Simulation summary

an O vacancy in amorphous InGaZnO4 of low density (5.53 g/cm³), 168-atom sample no. 4; DD-PBE0 + transition-state theory with r²SCAN prefactors (remark: a learned potential made the glass; not checked against measurements; the highest saddle's energy is only estimated; corrected for the glass's own relaxation); activation energy of the defect diffusion coefficient, charge +2, 100–400 °C 1.23 eV; base-10 logarithm of the diffusivity prefactor D_0 in cm²/s in the +2 charge state, 100–400 °C -1.3
reaction MoCp2* + O* → Mo(cyclo[CCHCHCHCH])(Cp)* + OH* on Mo(111); harmonic transition-state theory on rev-vdW-DF2 (remark: this method missed its lab check on barriers); log10 of the forward rate constant in site⁻¹ s⁻¹ at 200 °C and unit coverages 2.7; log10 of the forward rate constant in site⁻¹ s⁻¹ at 300 °C and unit coverages 4.6; log10 of the forward rate constant in site⁻¹ s⁻¹ at 400 °C and unit coverages 5.9
gas-phase dissociation TaCl4(NEt2)⁻ → TaCl4⁻ + NEt2; ωB97M-V//ωB97X-D3(BJ) (remark: not checked against measurements; a ground state's spin is unsure); D(0 K) 3.40 eV
Ir(111), with a quarter layer of O in fcc hollows (2×2), C atom (bonded to 3 C and Pt) of intact adsorbed Pt(MeCp)Me3, coverage 0.98 per nm²; r²SCAN ΔSCF on r²SCAN+rVV10 geometries (remark: not checked against measurements); core-level C 1s binding-energy shift (relative to C bonded to 3 C and Pt in gaseous Pt(MeCp)Me3, after adding the adsorbate-free surface's work function) -0.09 eV; initial-state part of the C 1s shift (relative to C bonded to 3 C and Pt in gaseous Pt(MeCp)Me3, after adding the adsorbate-free surface's work function) 1.70 eV; final-state (screening) part of the C 1s shift (relative to C bonded to 3 C and Pt in gaseous Pt(MeCp)Me3, after adding the adsorbate-free surface's work function) -1.79 eV
Mo₃Al (Pm3̄n), chlorine interstitial defect; LAK + defect scattering theory (remark: not checked against measurements); residual resistivity per atomic percent in the dilute limit 44.6 μΩ cm per at.%
alpha-quartz silica (P3₂21), complex formed by boron on the silicon site and an oxygen-site vacancy, charge 0, C1 symmetry, local vibrational mode: the 3rd highest of 4, in a phonon gap; HSE06 at r²SCAN's lattice (remark: its lab check passed, but had no case like this); vibrational frequency in the harmonic approximation 935 cm⁻¹
the gas-phase reaction Zr(MeCp)(NH2)3 → Zr(MeCp)(NH2)2 + NH2; a collision-limit estimate on CCSD(T)//PBE0-D3(BJ) (remark: not checked against measurements); upper bound on log10(k∞/s⁻¹) at 200 °C -24.6; upper bound on log10(k∞/s⁻¹) at 300 °C -17.1; upper bound on log10(k∞/s⁻¹) at 400 °C -11.9
bare α-Al2O3(0001), surface O atom (bonded to H and 3 Al; donating an H bond to O; 0.1 Å below the adsorbate-free surface's top heavy atom) beside reacted acetylacetone (enol) (split into C5H7O2 (on Al) and H (on O)), coverage 0.73 per nm²; HSE06 ΔSCF on r²SCAN+rVV10 geometries (remark: other products may be lower); O 1s XPS binding energy referred to the vacuum level of the surface before adsorption and calibrated to a single measured peak 537.88 eV; O 1s BE shift from the substrate signal 2.64 eV
individual Cu ad-atom on Cu(100) whose topmost layer has one in four atoms replaced by Mo; transition-state theory on r²SCAN+rVV10 with PBEsol's prefactor (remark: not checked against measurements; the added element's arrangement is assumed); hop frequency per pathway in the easiest direction at 25 °C 1100 s⁻¹; hop frequency per pathway in the easiest direction at 100 °C 88000 s⁻¹; hop frequency per pathway in the easiest direction at 250 °C 1.4e+07 s⁻¹; hop frequency per pathway in the easiest direction at 400 °C 2.2e+08 s⁻¹
the gas-phase dissociation AlH(OEt) → Al(OEt) + H; B2GP-PLYP-D3(BJ)//ωB97X-D3(BJ) (remark: not checked against measurements); bond dissociation energy D_0 1.42 eV
CoCp(CO)2/Al(CH₃)₂Cl/H₂ thermal ALD process for CoAl on Al/Co-terminated CoAl(110), doses: 10 Pa for 2 s then 100 Pa for 10 s then 100 Pa for 10 s, with 5 s purges; a mean-field microkinetic model on rev-vdW-DF2 (worse than guessing on published processes) (remark: this model missed its lab check; the model has no sink for the precursor's carbon, so any that stays limits growth; no growth of CoAl, with solid C favoured; that may be false, as this functional puts deposition too far uphill; not yet steady); net Al gain per ALD cycle at a substrate temperature of 200 °C 0.0098 atoms/nm²; net Co gain per ALD cycle at a substrate temperature of 200 °C 0.0097 atoms/nm²; net Al gain per ALD cycle at a substrate temperature of 300 °C 0.00 atoms/nm²; net Co gain per ALD cycle at a substrate temperature of 300 °C 0.00 atoms/nm²
the gas-phase ion-pair formation e⁻ + PtF3 → PtF2⁺ + F⁻ + e⁻; PBE0-D3(BJ)//ωB97X-D3(BJ) (remark: not checked against measurements); reaction threshold energy from thermochemistry at 0 K 10.34 eV